Simulation summary

| crystal | symmetry | case | theory | remark | result |
|---|---|---|---|---|---|
| fluorite calcium fluoride | - | point defect La(Ca) | DD-RSH-CAM | this charge state isn't settled | nearest-neighbour La–F distance, charge state -3 2.52 Å; La off-site displacement, q = -3 0.23 Å |
| rutile magnesium fluoride | No. 136 | point defect La(Mg) | DD-RSH-CAM | this charge state isn't settled | nearest-neighbour La–F distance, charge state -2 2.31 Å; La off-site displacement, q = -2 0.39 Å; nearest-neighbour La–F distance, charge state -3 2.39 Å; La off-site displacement, q = -3 0.53 Å |